DFT results

* cubic GeTe: optB86b-vdW computed band gap E_g 0.30 eV [measured: GeTe (amorphous): optical gap 0.7 eV (amorphous)]
* Ta3AsSe (I4mm, No. 107): r2SCAN+rVV10 magnetic moment per atom 0.00 μB/atom
* Cs3Mo2O8 (C2/m, No. 12): r2SCAN+U (remark: the magnetic order is undecided) max. atomic moment 0.42 μ_B, μ_0M_s 0.04 T, energy gain of the FM state over the most stable alternative spin configuration 0.0 meV per magnetic atom
* CeThO4(0001) (R-3m, No. 166): r2SCAN+rVV10 γ_surf 1.13 J/m²
* Ag22Cu8TiTa8MoTe40 (P-4, No. 81): DFT (r2SCAN) density ρ 6.37 g/cc, signed distance to the hull of all other phases (positive above) 5 meV atom⁻¹, cohesive energy (E_coh) 3.52 eV atom⁻¹
* BiAs (R3c, No. 161): r2SCAN+rVV10 density ρ 7.86 g/cc, signed distance to the hull of all other phases (positive above) 66 meV atom⁻¹, cohesive energy (E_coh) 2.78 eV atom⁻¹
* Cr3Al2C (P4_132, No. 213): hybrid DFT (HSE06) density ρ 4.79 g/cc, signed distance to the hull of all other phases (positive above) 192 meV atom⁻¹
* Ba2ThTaO6 (I4/m), (101) surface: DFT (r2SCAN) (remark: perhaps lowered by a distortion) γ_surf 0.80 J/m²